(100) Fe₇Si surface in I4/mmm, No. 139, d_slab = 3.9 Å by HISS (remark: doubtful: the cells may be in different spin or electronic states, so their differences needn't come from the stated change) -> mean density of states in a window of roughly ±0.2 eV centred on EF 0.165 states/eV per atom, spin polarisation in the vicinity of the Fermi level 55.38 %, max. atomic spin moment ms 3.219 μ_B
Al₅V, (10-10) film, film thickness ca. 13 Å, Miller–Bravais indices {11-20} in the underlying hexagonal lattice by r2SCAN meta-GGA (remark: doubtful) -> mean density of states in a window of roughly ±0.2 eV centred on EF 0.393 states/eV per atom, spin polarisation in the vicinity of the Fermi level -1.56 %, max. atomic spin moment ms 2.500 μ_B
V2Al3 in P4/m, (110) surface, 8.5 Å film by r2SCAN+rVV10 -> mean density of states in a window of roughly ±0.2 eV centred on EF 0.634 states/eV per atom
Zn₅Cu₄Ag in P4/mmm, No. 123 by vdW-DF3-opt1 -> mean density of states in a window of roughly ±0.2 eV centred on EF 0.255 states/eV per atom
Ga₅Co₂Ba in Immm, No. 71 by N12 -> mean density of states in a window of roughly ±0.2 eV centred on EF 0.564 states/eV per atom
(110) NiCo₄ surface in I4/m, No. 87, d_slab = 7.7 Å by DFT (PBEsol) -> mean density of states in a window of roughly ±0.2 eV centred on EF 1.149 states/eV per atom, spin polarisation in the vicinity of the Fermi level -68.38 %, max. atomic spin moment ms 1.913 μ_B
Sr4Ca3Zn2 in C2/m by WC -> mean density of states in a window of roughly ±0.2 eV centred on EF 1.151 states/eV per atom
Ag₃Te in P6₃/mmc, No. 194 by OFR2 -> mean density of states in a window of roughly ±0.2 eV centred on EF 0.175 states/eV per atom